{"formula": "tetragonal AgPd3Ti2", "sg": "P4mm", "xc": "GGA-PBEsol", "density of states N(E) averaged over approximately EF ± 0.2 eV [states/eV per atom]": 0.445, "free-carrier plasma energy averaged over all directions [eV]": 3.731, "Drude plasma frequency for light polarized in the basal plane [eV]": 4.124, "unscreened plasma frequency along c [eV]": 2.782, "orientation-averaged ρλ product [10⁻¹⁶ Ω m²]": 17.38, "bulk resistivity × MFP, basal plane [10⁻¹⁶ Ω m²]": 14.03}
{"formula": "CdBeSe2", "sg": "I-42d", "xc": "PET-OMAD-S (machine-learned potential)", "V/N [Å^3/atom]": 21.7}
{"formula": "SrFeIrSe6", "sg": "P312", "xc": "OFR2", "heat of formation [eV atom⁻¹]": -0.52}
{"formula": "trigonal Al3NiRu2", "sg": "P-3m1", "case": "biaxially strained by +4.5% in the (0001) plane", "xc": "vdW-DF3-opt2", "density of states N(E) averaged over approximately EF ± 0.2 eV [states/eV per atom]": 0.257, "energy relative to the unstrained structure [meV per atom]": 60.21, "mean biaxial stress (tension positive) [GPa]": 15.46}